Calculated properties

r2SCAN meta-GGA gives the C_O–Sn_In complex in bixbyite In₂O₃ (charge 0, C1 symmetry) a C-Sn bond distance at the defect site of 2.117 Å and a total magnetic moment (spin contribution) of 1 Bohr magnetons.